Calculated properties

Compound & System & Theory & Remark & Result \\
\hline
amorphous Si$_3$N$_4$ with 4.3 NH$_2$ and 4.3 NH per 100 Å² of surface & reaction N-H* + HfCl4 → N-HfCl3* + HCl at a full inhibitor layer of benzoic acid (bound by PhCOOH + NH2* → C7H5O2* + NH3; 4.3 per nm²), less one molecule per cell,, surface cell area 1.16 nm², p = 10 Pa & transition-state theory on optB88-vdW//r2SCAN+rVV10 & not checked against measurements; its edge-sharing tetrahedra may be unusually reactive; one patch of a glass that a learned potential made; the slab has a lower form; with estimated vibrations & log10(net TOF / s⁻¹) at 150 °C, without competing reactions -13.2; log10(net TOF / s⁻¹) at 250 °C, without competing reactions -11.0; log10(net TOF / s⁻¹) at 350 °C, without competing reactions -9.5 \\
cyclo[CCH$_2$CH$_2$CHCHCH$_2$CH$_2$CH]* + O* → cyclo[CCH$_2$CH$_2$CCHCH$_2$CH$_2$CH]* + OH* on Ir(211) & - & rev-vdW-DF2 & - & carbon-hydrogen distance in the activated complex (bond being broken) 1.55 Å; length of the forming H-O bond in the transition state 1.33 Å; abs(ν$_{imag}$) at the TS, rigid slab 1652 cm^-1; net QTAIM charge on the adsorbate in the transition state -0.86 e; ZPE difference between transition state and initial state -0.17 eV \\
single Ru-for-Si substitution 3.0 Å under the mixed Co–Si termination of CoSi(100) & - & BEEF-vdW on rescaled rev-vdW-DF2 geometries & the same calculation in rev-vdW-DF2 missed its lab check on pure metals & energy of the impurity at this site relative to the same kind of site 4.4 Å deep (negative means more stable here) -0.08 eV \\
unimolecular gas-phase decomposition of (CF$_3$)$_2$CHOH to CF$_3$CHCF$_3$ + OH & parent molecule: hexafluoroisopropanol & r2SCAN-D4//ωB97X-D3(BJ) & not checked against measurements & D_0 3.78 eV \\
cubic zinc selenide & $\mathrm{Al_{Zn}}$ center, T$_d$ configuration in charge state +1 & PBEsol at r2SCAN's lattice & - & Al–Se separation averaged over 4 neighbours of the defect's aluminum atom (64-site supercell, single-k-point sampling) 2.429 Å \\
amorphous In-Ga mixed oxide with a molar In-to-Ga ratio of 1:2 & O atom (neighbours Ga at 1.84 Å (which has 5 O), Ga at 1.87 Å (5 O), In at 2.19 Å (6 O); H at 2.29 Å; 2.29 Å from the defect) at interstitial H (charge 0; as H on metal; nearest metals Ga at 2.0 Å, Ga at 2.7 Å, Ga at 2.8 Å, Ga at 3.0 Å and Ga at 3.1 Å) & DFT-r2SCAN & a learned potential made the glass; this form is never the stable one in HSE06 & site-projected s spin magnetisation (PAW sphere) 0.003 electrons; p-orbital spin population in the atom's PAW sphere 0.042 electrons \\
hydroxylated α-Al$_2$O$_3$(0001) (15.3 bridging OH per nm²) with adsorbed SnF$_4$ & 0.73 intact molecules per nm² & ωB97M-V//r2SCAN+rVV10 & not checked against measurements; at best metastable, as a reacted form is lower in r2SCAN+rVV10; a bond of the surface opens & E$_{slab}$+ads − E$_{slab}$ − E$_{ads}$,free -2.15 eV \\
Si(111), with one OH on each top Si atom & etch step (*Si)3Si(OH) + HF(g) → (*Si)3SiF + H2O(g) (HF replacing OH), simulation cell with a 1.15 nm² cross-section parallel to the surface & r2SCAN+rVV10 & not checked against measurements & E$_{ads}$ of the reactant prior to reaction (more negative = stronger binding) -0.80 eV; E$_{rxn}$, isolated reactants to isolated products -0.32 eV; reaction energy before product desorption, relative to the separated reactants -0.64 eV; energy change on desorption of the gaseous product 0.32 eV \\
Pca2₁ HfO$_2$ with 6.25% Be on cation sites, compensated by vacancies on 3.12% of O sites & relaxed lattice parameters and positions (zero stress), one Hf$_{30}$Be$_2$O$_{62}$ SQS, no configurational averaging & DFT-r2SCAN & not checked against measurements & a 5.228 Å; unit-cell edge b 5.041 Å; lattice parameter c 5.062 Å \\
amorphous Ta2O5 with 4.7 OH per nm² & reaction Ru(tmm)(CO)3 → Ru(tmm)(CO)2* + CO (Ru(tmm)(CO)3 = tricarbonyl(trimethylenemethane)ruthenium) at a full inhibitor layer of acetylacetone (enol) (bound by Hacac + OH* → C5H7O2* + H2O; 3.1 per nm²), less one molecule per cell,, 1.27 nm² cell & optB88-vdW//r2SCAN+rVV10 & not checked against measurements; an unconfirmed saddle; one patch of a glass that a learned potential made; the slab has a lower form & apparent activation energy relative to the separated reactants 0.49 eV; E$_{TS}$ − E$_{IS}$, with the adsorbed state as initial state (IS) 1.57 eV; increase in TS energy caused by the inhibitor, relative to the uninhibited surface, each at its best site -0.05 eV \\
m-Hf$_{0.5}$Zr$_{0.5}$O$_2$ (001) slab in vacuum (P21/c, 4 cation layers) & alternating Hf/Zr layers, 2 substitution(s) of 2 F for one O per 27 Å² cell on each side & one-shot HSE06 on r2SCAN+rVV10 orbitals and geometries & not checked against measurements & γ$_{surf}$ (mean of both faces, relative to the crystal and free HF and H2O at 0 K) -0.98 J/m^2; E$_{form}$ referenced to monoclinic P21/c bulk and free molecular HF and H$_2$O at 0 K -406.5 meV per cation; energy of the parent bulk crystal relative to the bulk monoclinic (P21/c) phase 0.1 meV per cation; formation energy of the F-substituted slab from the clean slab and HF with loss of H$_2$O, per O replaced by 2 F (negative if favourable) -2.073 eV; shift in bulk-based ionization potential from the bare-slab value (averaged over both surfaces) 1.74 eV \\
gaseous CF3COMe & name: 1,1,1-trifluoroacetone & CCSD(T)//ωB97X-D3(BJ) & - & ionisation energy (vertical) 11.00 eV; IE_ad 10.60 eV; electron affinity E(optimized neutral) − E(optimized anion) 0.09 eV \\